Sc3C (P-3m1), (01-12) face | r2SCAN+rVV10 | surface energy per unit area 1.35 J m⁻²
Bi2Os2O7 (Fd-3m) | DFT (PBEsol) | magnetization M 0.00 μB/atom